Ce4 La3 Th4 (space group I4/mmm) was studied in r²SCAN, where its crystallographic density D$_x$ equals 9.29 g/cm³, its cohesive energy equals 4.65 eV/atom and its density of states at the Fermi energy equals 1.568 per eV per atom.